HSE06 on r2SCAN geometries gives an O atom (bonded to 4 In; 3.49 Å from the defect) at interstitial H (charge -1; as a hydroxyl; nearest metals Zn at 2.3 Å, Zn at 2.6 Å, Zn at 2.6 Å, In at 2.7 Å and Zn at 2.9 Å) in a-InGaZnO4 (cooling rate 3 K/ps) (remark: such values missed their lab check; a learned potential made the glass; metals trap two of the electrons, and in HSE06 such forms are almost never as stable as charge +1; includes a lasting rearrangement of the glass) a quadrupole coupling C_Q of ¹⁷O of 2.93 MHz.

LAK on r2SCAN geometries predicts that an O atom (bonded to 3 In and 1 Ga at 1.96 to 2.19 Å) in a-InGaZnO (In:Ga:Zn = 2:1:1) (non-defective cell, melt-quench realization 2) (remark: such values missed their lab check; a learned potential made the glass; the sign means little, as η is near 1) has a quadrupole coupling C_Q of ¹⁷O of 2.26 MHz.

HSE06 on r2SCAN geometries gives an O atom (bonded to 2 In and 1 Zn; 3.27 Å from the defect) at an O vacancy holding one H (charge +1; as H on metal; the missing O was bonded to 2 In and 1 Zn; nearest metals In at 1.9 Å, In at 2.2 Å, Zn at 3.0 Å, Ga at 3.2 Å and In at 3.7 Å) in a-InGaZnO (In:Ga:Zn = 3:1:1) (remark: such values missed their lab check; a learned potential made the glass; includes a lasting rearrangement of the glass) a quadrupole coupling C_Q of ¹⁷O of 5.31 MHz.

LAK on r2SCAN geometries predicts that an O atom (bonded to 2 Ga and 1 Zn at 1.83 to 1.95 Å) in amorphous oxide of Ga and Zn in the atomic ratio 2:1 (non-defective cell, melt-quench realization 2) (remark: such values missed their lab check; a learned potential made the glass) has a quadrupole coupling C_Q of ¹⁷O of 4.41 MHz.

DFT (r2SCAN) gives an O atom (bonded to 2 In and 1 Ga; 3.22 Å from the defect) at interstitial H (charge +1; as a hydroxyl; nearest metals Ga at 2.4 Å, In at 2.5 Å, Ga at 2.5 Å, In at 2.6 Å and In at 3.3 Å) in amorphous oxide of In and Ga in the atomic ratio 3:1 (remark: such values missed their lab check; a learned potential made the glass; the sign means little, as η is near 1) a quadrupole coupling C_Q of ¹⁷O of -3.95 MHz and a field-gradient asymmetry η of 0.98.

HSE06 on r2SCAN geometries gives an O atom (bonded to 2 In and 2 Zn; 3.08 Å from the defect) at an O vacancy holding one H (charge +1; as H on metal; the missing O was bonded to 1 In, 1 Ga and 2 Zn; nearest metals Zn at 2.0 Å, Zn at 2.0 Å, In at 2.5 Å, Ga at 2.9 Å and Ga at 3.2 Å) in a-InGaZnO (In:Ga:Zn = 3:1:2) (remark: such values missed their lab check; a learned potential made the glass; the sign means little, as η is near 1) a quadrupole coupling C_Q of ¹⁷O of 1.54 MHz.

DFT (r2SCAN) predicts that an O atom (bonded to 3 In at 2.07 to 2.16 Å) in amorphous In-Ga-Zn oxide (In:Ga:Zn = 4:1:1) (defect-free, quenched sample 1) (remark: such values missed their lab check; a learned potential made the glass) has a quadrupole coupling C_Q of ¹⁷O of 2.43 MHz and a field-gradient asymmetry η of 0.59.

LAK on r2SCAN geometries predicts that an O atom (bonded to 3 In and 1 Zn; 2.60 Å from the defect) at an O vacancy holding two H (charge 0; as two H on metals; the missing O was bonded to 4 In and 1 Zn; nearest metals Zn at 1.7 Å, In at 2.4 Å, In at 2.6 Å, In at 2.7 Å and In at 2.7 Å) in amorphous oxide of In and Zn in the atomic ratio 5:1 (remark: such values missed their lab check; a learned potential made the glass) has a quadrupole coupling C_Q of ¹⁷O of -1.99 MHz.

LAK on r2SCAN geometries predicts that an O atom (bonded to 1 In and 2 Ga; 3.19 Å from the defect) at interstitial H (charge -1; as a hydroxyl; nearest metals Ga at 2.4 Å, In at 2.5 Å, Ga at 2.8 Å, Ga at 2.9 Å and In at 3.0 Å) in a-InGaZnO (In:Ga:Zn = 1:2:1) (remark: such values missed their lab check; a learned potential made the glass; it may ionize in a larger cell; metals trap two of the electrons, and in HSE06 such forms are almost never as stable as charge +1; includes a lasting rearrangement of the glass) has a quadrupole coupling C_Q of ¹⁷O of 5.65 MHz.

LAK on r2SCAN geometries predicts that an O atom (bonded to 2 Ga and 2 Zn; to 2 Ga and 1 Zn without the defect; 3.46 Å from the defect) at interstitial H (charge -1; as H on metal; nearest metals Ga at 1.6 Å, Ga at 2.4 Å, Zn at 2.4 Å, Ga at 2.8 Å and Zn at 2.9 Å) in a-InGaZnO (In:Ga:Zn = 1:3:2) (remark: such values missed their lab check; a learned potential made the glass; usually not the lowest form at this charge; includes a lasting rearrangement of the glass) has a quadrupole coupling C_Q of ¹⁷O of -3.29 MHz.

LAK on r2SCAN geometries predicts that an O atom (bonded to 1 Ga and 2 Zn; 3.29 Å from the defect) at an O vacancy holding one H (charge -1; as H on metal; the missing O was bonded to 4 Zn; nearest metals Zn at 1.6 Å, Zn at 1.8 Å, Zn at 1.9 Å, Zn at 2.1 Å and Zn at 2.9 Å) in amorphous oxide of Ga and Zn in the atomic ratio 1:2 (remark: such values missed their lab check; a learned potential made the glass; it may ionize in a larger cell; metals trap two of the electrons, and in HSE06 such forms are almost never as stable as charge +1) has a quadrupole coupling C_Q of ¹⁷O of -5.48 MHz.

HSE06 on r2SCAN geometries predicts that an O atom (bonded to 3 Zn; 3.91 Å from the defect) at interstitial H (charge -1; as a hydroxyl; nearest metals Zn at 2.4 Å, Zn at 2.4 Å, Zn at 2.4 Å, Ga at 2.9 Å and Zn at 2.9 Å) in amorphous Ga-Zn oxide (Ga:Zn = 1:5) (remark: such values missed their lab check; a learned potential made the glass; metals trap two of the electrons, and in HSE06 such forms are almost never as stable as charge +1) has a quadrupole coupling C_Q of ¹⁷O of 6.01 MHz.

HSE06 on r2SCAN geometries gives an O atom (bonded to 4 In; 3.14 Å from the defect) at an O vacancy holding one H (charge +1; as H on metal; the missing O was bonded to 3 In; nearest metals In at 2.0 Å, In at 2.2 Å, In at 2.5 Å, In at 3.2 Å and In at 3.7 Å) in am-In2O3 (remark: such values missed their lab check; a learned potential made the glass) a quadrupole coupling C_Q of ¹⁷O of -2.27 MHz.

HSE06 on r2SCAN geometries predicts that an O atom (bonded to 3 In at 2.07 to 2.17 Å) in a-InGaZnO (In:Ga:Zn = 10:1:1) (non-defective cell, melt-quench realization 3) (remark: such values missed their lab check; a learned potential made the glass) has a quadrupole coupling C_Q of ¹⁷O of 6.73 MHz.

LAK on r2SCAN geometries gives an O atom (bonded to 3 Ga at 1.86 to 1.93 Å) in am-Ga2O3 (non-defective cell, melt-quench realization 2) (remark: such values missed their lab check; a learned potential made the glass) a quadrupole coupling C_Q of ¹⁷O of 5.56 MHz.

HSE06 on r2SCAN geometries gives an O atom (bonded to 1 In and 2 Ga; to 3 Ga without the defect; 3.78 Å from the defect) at an O vacancy (charge 0; the missing O was bonded to 4 Ga; nearest metals Ga at 1.8 Å, Ga at 2.1 Å, Ga at 2.3 Å, Ga at 2.3 Å and Ga at 3.2 Å) in amorphous oxide of In and Ga in the atomic ratio 1:2 (remark: such values missed their lab check; a learned potential made the glass) a quadrupole coupling C_Q of ¹⁷O of 6.22 MHz.